{"formula": "TiCo4Pt", "sg": "F-43m", "xc": "DFT (r2SCAN)", "R(450 nm) [%]": 53, "R(550 nm) [%]": 57, "R(633 nm) [%]": 61, "R(650 nm) [%]": 62}
{"formula": "YCoSiN", "sg": "P4/nmm", "xc": "DFT (r2SCAN)", "R(450 nm) [%]": 34, "R(550 nm) [%]": 34, "R(633 nm) [%]": 29, "R(650 nm) [%]": 30}
{"formula": "Y2ZnSi2", "sg": "P4/mbm", "xc": "DFT (r2SCAN)", "R(450 nm) [%]": 50, "R(550 nm) [%]": 49, "R(633 nm) [%]": 45, "R(650 nm) [%]": 45}
{"formula": "SrMg6Cu6", "sg": "Immm", "xc": "DFT (r2SCAN)", "R(450 nm) [%]": 59, "R(550 nm) [%]": 79, "R(633 nm) [%]": 84, "R(650 nm) [%]": 85}
{"formula": "Fe3SnGe2", "sg": "P6/mmm", "xc": "DFT (r2SCAN)", "R(450 nm) [%]": 48, "R(550 nm) [%]": 49, "R(633 nm) [%]": 52, "R(650 nm) [%]": 53}
{"formula": "Zr6IrSn", "sg": "Pm-3", "xc": "DFT (r2SCAN)", "R(450 nm) [%]": 60, "R(550 nm) [%]": 63, "R(633 nm) [%]": 70, "R(650 nm) [%]": 69}
{"formula": "Nb2WMn", "sg": "P4/mmm", "xc": "DFT (r2SCAN)", "R(450 nm) [%]": 56, "R(550 nm) [%]": 62, "R(633 nm) [%]": 64, "R(650 nm) [%]": 65}
{"formula": "Ca2Au6Si3", "sg": "P-62m", "xc": "DFT (r2SCAN)", "R(450 nm) [%]": 52, "R(550 nm) [%]": 57, "R(633 nm) [%]": 64, "R(650 nm) [%]": 64}
{"formula": "Fe2VGa", "sg": "P4/mmm", "xc": "DFT (r2SCAN)", "R(450 nm) [%]": 57, "R(550 nm) [%]": 56, "R(633 nm) [%]": 59, "R(650 nm) [%]": 59}
{"formula": "ZrCu2Zn3", "sg": "P6_3/mmc", "xc": "DFT (r2SCAN)", "R(450 nm) [%]": 43, "R(550 nm) [%]": 54, "R(633 nm) [%]": 61, "R(650 nm) [%]": 61}
{"formula": "Ca2PtAl4Ge2", "sg": "I4/mmm", "xc": "DFT (r2SCAN)", "R(450 nm) [%]": 54, "R(550 nm) [%]": 48, "R(633 nm) [%]": 45, "R(650 nm) [%]": 44}
{"formula": "Y12Ni5Sn", "sg": "Immm", "xc": "DFT (r2SCAN)", "R(450 nm) [%]": 50, "R(550 nm) [%]": 52, "R(633 nm) [%]": 51, "R(650 nm) [%]": 52}
{"formula": "CrMn5Co2", "sg": "I4/mmm", "xc": "DFT (r2SCAN)", "R(450 nm) [%]": 55, "R(550 nm) [%]": 52, "R(633 nm) [%]": 53, "R(650 nm) [%]": 53}
{"formula": "Ac4Rh3", "sg": "C2/m", "xc": "DFT (r2SCAN)", "R(450 nm) [%]": 50, "R(550 nm) [%]": 49, "R(633 nm) [%]": 48, "R(650 nm) [%]": 48}
{"formula": "Y4MgPd5", "sg": "P4/mmm", "xc": "DFT (r2SCAN)", "R(450 nm) [%]": 40, "R(550 nm) [%]": 50, "R(633 nm) [%]": 59, "R(650 nm) [%]": 62}
{"formula": "Zr2V4Si3C3", "sg": "C2/c", "xc": "DFT (r2SCAN)", "R(450 nm) [%]": 46, "R(550 nm) [%]": 48, "R(633 nm) [%]": 52, "R(650 nm) [%]": 53}
{"formula": "Ca8CuIn2", "sg": "C2/m", "xc": "DFT (r2SCAN)", "R(450 nm) [%]": 54, "R(550 nm) [%]": 55, "R(633 nm) [%]": 59, "R(650 nm) [%]": 60}
{"formula": "SrCaZnSn", "sg": "F-43m", "xc": "DFT (r2SCAN)", "R(450 nm) [%]": 60, "R(550 nm) [%]": 54, "R(633 nm) [%]": 56, "R(650 nm) [%]": 56}
{"formula": "MgPd9Ga2", "sg": "P4/mmm", "xc": "DFT (r2SCAN)", "R(450 nm) [%]": 62, "R(550 nm) [%]": 64, "R(633 nm) [%]": 60, "R(650 nm) [%]": 59}
{"formula": "Nb4ZnGe", "sg": "P4/mcc", "xc": "DFT (r2SCAN)", "R(450 nm) [%]": 53, "R(550 nm) [%]": 56, "R(633 nm) [%]": 59, "R(650 nm) [%]": 59}
{"formula": "BaSrGe3", "sg": "Cmcm", "xc": "DFT (r2SCAN)", "R(450 nm) [%]": 39, "R(550 nm) [%]": 37, "R(633 nm) [%]": 43, "R(650 nm) [%]": 44}
{"formula": "ordered IrGe0.5Si0.5", "sg": "Pmn2_1", "xc": "DFT (r2SCAN)", "R(450 nm) [%]": 42, "R(550 nm) [%]": 40, "R(633 nm) [%]": 36, "R(650 nm) [%]": 35}
{"formula": "Y6CuZn5", "sg": "Cmmm", "xc": "DFT (r2SCAN)", "R(450 nm) [%]": 46, "R(550 nm) [%]": 47, "R(633 nm) [%]": 49, "R(650 nm) [%]": 49}
{"formula": "La8Ge3AsTe4", "sg": "R-3m", "xc": "r2SCAN+rVV10", "R(450 nm) [%]": 34, "R(550 nm) [%]": 32, "R(633 nm) [%]": 30, "R(650 nm) [%]": 30}
{"formula": "Cu3Au-type HfPt3", "xc": "DFT (r2SCAN)", "R(450 nm) [%]": 58, "R(550 nm) [%]": 52, "R(633 nm) [%]": 64, "R(650 nm) [%]": 64}
{"formula": "Pd3Ag8", "sg": "C2/m", "xc": "DFT (r2SCAN)", "R(450 nm) [%]": 51, "R(550 nm) [%]": 57, "R(633 nm) [%]": 61, "R(650 nm) [%]": 62}
{"formula": "ZrPd4In3", "sg": "P4/mmm", "xc": "DFT (r2SCAN)", "R(450 nm) [%]": 45, "R(550 nm) [%]": 49, "R(633 nm) [%]": 42, "R(650 nm) [%]": 40}
{"formula": "Mg4Pt3Ag", "sg": "R-3m", "xc": "DFT (r2SCAN)", "R(450 nm) [%]": 67, "R(550 nm) [%]": 66, "R(633 nm) [%]": 69, "R(650 nm) [%]": 70}
{"formula": "YNiRuGe2", "sg": "I-4m2", "xc": "DFT (r2SCAN)", "R(450 nm) [%]": 43, "R(550 nm) [%]": 41, "R(633 nm) [%]": 52, "R(650 nm) [%]": 55}
{"formula": "Pt2TaGa", "sg": "P4/mmm", "xc": "DFT (r2SCAN)", "R(450 nm) [%]": 48, "R(550 nm) [%]": 50, "R(633 nm) [%]": 56, "R(650 nm) [%]": 57}
{"formula": "HfCuIn", "sg": "P63mc", "xc": "DFT (r2SCAN)", "R(450 nm) [%]": 46, "R(550 nm) [%]": 45, "R(633 nm) [%]": 49, "R(650 nm) [%]": 51}
{"formula": "Ti4Mn3Ru", "sg": "Pmmm", "xc": "DFT (r2SCAN)", "R(450 nm) [%]": 50, "R(550 nm) [%]": 50, "R(633 nm) [%]": 51, "R(650 nm) [%]": 51}